formula & system & method & remark & C_Q (e²qQ/h) of ¹⁷O [MHz] \\
\hline
amorphous InGaZnO4 of low density (5.53 g/cm³) & O atom (bonded to 3 In and 1 Zn at 2.00 to 2.17 Å), defect-free, quenched sample 1 & LAK on r2SCAN geometries & such values missed their lab check; a learned potential made the glass; the sign means little, as η is near 1 & -1.65 \\